monoclinic ordered RuGe<sub>0.5</sub>Si<sub>0.5</sub> [P2<sub>1</sub>] (temperature: 600, bands: hse06) was studied in Boltzmann transport at a constant relaxation time (r²SCAN's bands fitted to HSE06's, with spin-orbit coupling), where its intrinsic (undoped) thermoelectric power at 600 K equals 33 uV/K.